Computed values

Crystal & Space group & System & Method & Remark & Result \\
\hline
Mo(110) surface with a 1/2 ML (2×1) oxygen overlayer in threefold sites & - & surface Mo atom (bonded to O and 10 Mo, and to O and C of the adsorbate; 1.1 Å below the adsorbate-free surface's top heavy atom) beside intact adsorbed MeCHO, adsorbate coverage of 0.89 per nm² & RPBE ΔSCF on r²SCAN+rVV10 geometries & - & molybdenum 3d5/2 electron binding energy below the Fermi level after calibration against a single experimental peak 228.27 eV; Mo 3d5/2 core-level shift with respect to the substrate line 0.37 eV \\
low-density a-InGaZnO$_4$ (5.53 g/cm³) with interstitial H & - & averaged across samples & HSE06 (relaxed in HSE06) & a learned potential made the glass; not checked against measurements; the RPA puts such levels lower in energy & conduction band minimum minus the (+1/-1) transition level from the lowest formation energy over sites in each charge state (only the hydride included for -1) -0.69 eV \\
rearranged form of amorphous Si3N4 with F and NH, after replacing 1.7 N per nm² by 3 F each & - & reaction N(surface) + 3 HF(g) → 3 F(surface) + NH3(g), surface unit cell of 1.16 nm² & RPBE//r²SCAN+rVV10 & not checked against measurements; a rebuilt layer, which a real surface needn't reach; its edge-sharing tetrahedra may be unusually reactive; one patch of a glass that a learned potential made & mean ΔE$_{rxn}$ from zero up to this coverage -3.73 eV; mean reaction energy between 0.9 nm⁻² and this coverage -3.57 eV \\
cleavage of the CoCl–CO bond in gas-phase CoCl(CO) & - & - & CCSD(T)//ωB97X-D3(BJ) & not checked against measurements; spin-contaminated & BDE at 0 K 2.02 eV \\
the gas-phase reaction Zn(NH2)2 → Zn(NH2) + NH2 & - & - & a collision-limit estimate on CCSD(T)//PBE0-D3(BJ) & not checked against measurements & upper-bound log10 k(p→∞) at 200 °C, with k in s⁻¹ -22.6; upper-bound log10 k(p→∞) at 300 °C, with k in s⁻¹ -15.6; upper-bound log10 k(p→∞) at 400 °C, with k in s⁻¹ -10.6 \\
uncovered (0001) face of cobalt & - & O atom (bonded to C; one of 3 alike) of intact adsorbed Mo(CO)6, adsorbate coverage of 1.19 per nm² & r²SCAN on r²SCAN+rVV10 geometries & at best metastable, as a reacted form is lower & atoms-in-molecules (AIM) charge on O in the ground state -1.13 e; spread of the O 1s initial-state shifts across like atoms (highest minus lowest) 0.20 eV \\
electron-induced heterolytic cleavage of gas-phase Si(NCO) into the Si cation and the NCO anion & - & - & ωB97M-V//ωB97X-D3(BJ) & not checked against measurements & thermochemical onset at 0 K 9.12 eV \\
model 2 of the SiO$_2$/Si$_3$N$_4$ interface & - & O atom (bonded to 3 Si at 1.80 to 1.86 Å; 1.8 Å from the defect's centre; 2.1 Å into the amorphous Si3N4 from the interface) at a Si dangling bond (backed by three N) (charge +1; 2.0 Å into the amorphous Si3N4 from the interface) in a stack & PBEsol ΔSCF on HSE06 geometries & atoms' shifts narrowly missed their lab check; one small model of the interface; a final state kept from drawing electrons into an empty level; includes this model's interface dipole & ΔBE(O 1s) vs. the interior mean of defect-free amorphous SiO$_2$ 1.29 eV; initial-state term of the O 1s XPS chemical shift, measured from the mean peak position within the amorphous SiO$_2$ layer of the model without the defect 2.34 eV; final-state contribution to the O 1s core-level shift relative to the mean line inside defect-free amorphous SiO$_2$ -1.05 eV \\
gas-phase reaction Te(NEtMe)2 → Te(NEtMe) + NEtMe & - & - & PBE0-D3(BJ) & - & Te-N internuclear distance to the outgoing ligand in the undissociated reactant 2.003 Å; total Wiberg-Mayer bond order to the dissociating ligand 0.88; k$_{rel}$ (relaxed force constant) of the bond undergoing dissociation 264 N/m; atoms-in-molecules (AIM) charge on the leaving ligand in the reactant -0.46 e; ΔE$_{elec}$ for dissociation into unrelaxed fragments 189 kJ mol⁻¹ \\
HCl adsorbed on bare Ag(111) & - & coverage 0.87 per nm², intact & r²SCAN+rVV10 & this method missed its lab check & adsorption energy E$_{ads}$ (negative = exothermic) -0.24 eV \\
Al(111) + 4.8 F/nm² (adsorbed on the bare surface) & - & surface unit cell of 0.83 nm² & r²SCAN+rVV10 & a rebuilt layer, which a real surface needn't reach; this method missed its lab check on level shifts & work function 4.61 eV; modification-induced work function change, ΔΦ 0.42 eV \\
amorphous In-Ga-Zn oxide (In:Ga:Zn = 4:2:3) & - & Ga atom (bonded to 4 O at 1.82 to 1.90 Å) (the lower in coupling of 2 such), defect-free, quenched sample 5 & LAK on r²SCAN geometries & such values missed their lab check; a learned potential made the glass; the sign means little, as η is near 1 & ⁷¹Ga quadrupole coupling constant (C_Q) -15.9 MHz \\
monoclinic HfO2 & P21/c & Al on Hf's site, charge -1, atom: O with 1 Al at 2.07 Å and 3 Hf at 2.13 to 2.27 Å, 2.1 Å from the defect & HSE06 ΔSCF on r²SCAN geometries & such values missed their lab check & oxygen 1s core-electron binding energy minus its value at the same site in the defect-free lattice -0.52 eV; O 1s BE shift referenced to the mean over O sites in the pristine host -0.26 eV \\
loss of one H atom from adsorbed CH$_3$NCH$_2$ to the surface, forming CH$_2$NCH$_2$* and H*, on Si-terminated MoSi$_2$(112) in the tetragonal phase & - & - & r²SCAN+rVV10//rev-vdW-DF2 & not checked against measurements & energy change of the surface reaction, each species adsorbed on its own -0.51 eV \\
AuCu3-type YSn$_3$ & - & - & RPBE + Boltzmann transport & the same calculation in r2SCAN missed its lab check; the phonons aren't converged; the mean free path is too short for Boltzmann transport to be reliable & electron mean free path λ at 295 K, from the ρλ product and the phonon-limited resistivity 3.68 nm; λ$_e$ (current-weighted, T = 295 K) 4.05 nm \\
vacant O site in amorphous In–Zn oxide (In:Zn = 1:3) & - & sample size 27 (sites that can act as electron traps), Fermi level at E$_C$ & HISS & a learned potential made the glass; not checked against measurements & proportion of sites with a stable charge of 0 52 %; proportion of sites with a stable charge of +2 48 % \\
pair of bare Cu(111) and, as its reference, amorphous SiO$_2$ with 4.1 OH/nm² & - & initial uptake of dichlorobis(cyclopentadienyl)hafnium after the inhibitor acetylacetone (enol) (100 Pa; a layer with a one-molecule gap in each cell wherever it stays), precursor partial pressure 10 Pa & transition-state theory on rev-vdW-DF2//r²SCAN+rVV10 (no better than guessing on published processes) & this method missed its lab check on sticking probabilities; first steps on ideal surfaces, not a film's selectivity; one patch of a glass that a learned potential made; the limits are for a further step that takes 1 s or no time; the reference surface relaxed to a lower form; the slab has a lower form; this approach missed its lab check on selectivity; uptake on Cu(111) is rough; uptake on SiO2 may be too low & lower bound on log10 of the ratio of uptake rates, Cu(111) to SiO$_2$, at 150 °C -6.3; lower bound on log10 of the ratio of uptake rates, Cu(111) to SiO$_2$, at 250 °C -6.2; lower bound on log10 of the ratio of uptake rates, Cu(111) to SiO$_2$, at 350 °C -4.9; maximum log10 ratio of uptake rates, Cu(111) over SiO$_2$, at 150 °C (upper bound) 0.6; maximum log10 ratio of uptake rates, Cu(111) over SiO$_2$, at 250 °C (upper bound) 0.8; maximum log10 ratio of uptake rates, Cu(111) over SiO$_2$, at 350 °C (upper bound) 1.0 \\
hydroxylated wurtzite ZnO(0001), with 5.6 bridging OH per nm² & - & surface Zn atom (bonded to 4 O, and to Cl of the adsorbate; 1.2 Å below the adsorbate-free surface's top heavy atom) beside reacted BCl3 (split into BCl (on O) and 2 × Cl (on Zn)), coverage 0.92 per nm² & PBEsol ΔSCF on r²SCAN+rVV10 geometries & its lab check passed, but had no case like this; the slab has an unscreened polarization field; the slab's own field lowers the top's lines by roughly 0.2 eV against the substrate's; other products may be lower & Zn 2p3/2 core-level shift with respect to the substrate line 0.15 eV \\
gas-phase ion-pair formation e⁻ + GaMe(OH2) → Ga(OH2)⁺ + CH3⁻ + e⁻ & - & - & PBE0-D3(BJ)//ωB97X-D3(BJ) & not checked against measurements & thermochemical onset at 0 K 7.84 eV \\
gaseous TiMe & - & name: methyltitanium & ωB97M-V//ωB97X-D3(BJ) & - & titanium 4s content of the orbital vacated by vertical electron removal 75 %; titanium 3d content of the orbital vacated by vertical electron removal 19 %; ionized-orbital character not attributable to occupied free-atom shells (vertical ionization) 5 %; root-mean-square radius of the orbital emptied on vertical ionisation 1.9 Å \\
amorphous In-Ga-Zn-O (In:Ga:Zn = 2:1:1) & - & Ga atom (neighbours O at 1.86, 1.91, 1.95, 1.97 and 2.02 Å; H at 1.90 Å; nearest metal Zn at 2.86 Å; 1.9 Å from the defect) at interstitial H (charge 0; as H on metal; nearest metals Ga at 1.9 Å, Zn at 2.6 Å, Ga at 2.7 Å, Ga at 2.8 Å and In at 2.9 Å) & r2SCAN & a learned potential made the glass; this form is never the stable one in HSE06 & N$_s$↑ − N$_s$↓ in the atom's PAW sphere -0.012 electrons; p-orbital spin population in the atom's PAW sphere -0.006 electrons; d-orbital spin population in the atom's PAW sphere 0.028 electrons \\
AlH2(iPr-amd) adsorbed on Al-terminated θ-CuAl2(001) & - & iPr-amd: N,N'-diisopropylacetamidinate & rev-vdW-DF2 & this method missed its lab check on binding energies & harmonic free energy of adsorption at 10 Pa and 200 °C -0.16 eV; harmonic free energy of adsorption at 10 Pa and 300 °C 0.20 eV; harmonic free energy of adsorption at 10 Pa and 400 °C 0.56 eV \\
the reaction CH2CCC* → CH2C* + C2* on Ni/Si-terminated NiSi(111) precovered with 13.0 Si per nm² & - & 1.16 nm² cell & harmonic transition-state theory on RPBE//rev-vdW-DF2 & the surface itself rearranges & log10 of the rate constant of the forward reaction in s⁻¹ at 200 °C -0.9; log10 of the rate constant of the forward reaction in s⁻¹ at 300 °C 1.8; log10 of the rate constant of the forward reaction in s⁻¹ at 400 °C 3.6; log₁₀(k_−1/s⁻¹), reverse step, per site with θ = 1 for each reacting adsorbate, T = 300 °C 4.2 \\
gas-phase dissociation Hacac⁻ → CH3CCHC(O)CH3 + OH⁻ & - & parent molecule: acetylacetone (enol) & ωB97M-V//ωB97X-D3(BJ) & not checked against measurements; more diffuse functions might bind the anion more; the ion is at best metastable; a dipole-bound anion wouldn't show in this basis & ΔE$_{diss}$(0 K) 3.28 eV \\